DFT results

compound & symmetry & theory & result \\
\hline
monoclinic platinum silver boride Pt$_6$AgB$_3$ & Cm, No. 8 & r²SCAN & average interband dielectric loss factor ε″ over the 800–2500 nm band 53 \\
monoclinic Sc$_4$Pd$_2$Ga$_5$ intermetallic & P2/m, No. 10 & r²SCAN & hyperbolic window width 0.00 eV; average interband dielectric loss factor ε″ over the 800–2500 nm band 46 \\
monoclinic Sb$_2$SeSI$_2$ & Pm, No. 6 & r²SCAN+rVV10 shifted to the HSE06 gap & computed absorption onset relative to the band gap 0.40 eV; threshold energy for direct absorption of 10 per micrometer 2.46 eV; direct-transition absorption coefficient α(589 nm) 0.41 per μm; limiting efficiency of a 0.5-micrometre-thick solar cell based on the direct absorption spectrum 17.0 % \\
rhombohedral lithium bismuth sulfide Li$_3$BiS$_3$ & R-3, No. 148 & r²SCAN & heat of formation -1.10 eV per atom \\
monoclinic rubidium titanium selenide Rb$_2$Ti$_2$Se$_5$ & C2/c, No. 15 & r²SCAN+rVV10 & magnitude of C$_Q$(Ti) 13.4 MHz; highest ν$_{NQR}$(Ti) 2.81 MHz \\
HT-K$_2$LiAlF$_6$ & - & r²SCAN & first-order pressure coefficient of the electronic gap 140 meV/GPa; computed dE_g/d ln V -7.30 eV; computed volume deformation potential of the minimum direct band gap -7.30 eV; K 52.1 GPa \\
trigonal BiCo(PO$_4$)$_2$ & P-3m1, No. 164 & r²SCAN+U shifted to the HSE06 gap & computed absorption onset relative to the band gap 0.09 eV; threshold energy for direct absorption of 10 per micrometer 2.52 eV; direct-transition absorption coefficient α(589 nm) 0.00 per μm; limiting efficiency of a 0.5-micrometre-thick solar cell based on the direct absorption spectrum 14.7 % \\
cubic titanium silicide Ti$_3$Si & Pm-3m, No. 221 & r²SCAN & real part of the relative permittivity at 633 nm 1.3; ε$_2$ at 633 nm 17 \\
orthorhombic rubidium silver plutonium telluride RbAgPu$_2$Te$_4$ & Cmcm, No. 63 & r²SCAN+rVV10 & computed minimum direct band gap 0.73 eV; computed band gap including spin-orbit coupling 0.48 eV \\
tetragonal Y$_2$FeZn intermetallic & P4/mmm, No. 123 & r²SCAN & EFG tensor eigenvalue V$_{zz}$ for Y -0.40 ×10²¹ V/m²; asymmetry parameter of the electric field gradient at Y 0.00; EFG tensor eigenvalue V$_{zz}$ for Fe -8.14 ×10²¹ V/m²; asymmetry parameter of the electric field gradient at Fe 0.00; EFG tensor eigenvalue V$_{zz}$ for Zn -1.63 ×10²¹ V/m²; asymmetry parameter of the electric field gradient at Zn 0.00 \\
trigonal IrSeCl & P3m1, No. 156 & r²SCAN+rVV10 & heat of formation -0.52 eV per atom \\
trigonal sodium lead copper fluoride NaPbCuF$_6$ & P312, No. 149 & r²SCAN shifted to the HSE06 gap & computed absorption onset relative to the band gap 0.13 eV; threshold energy for direct absorption of 10 per micrometer 2.48 eV; direct-transition absorption coefficient α(589 nm) 0.00 per μm; limiting efficiency of a 0.5-micrometre-thick solar cell based on the direct absorption spectrum 12.6 % \\